compound; symmetry; functional; calculated band-gap energy [eV]
CsAgTe; Pmma; HSE06; 2.25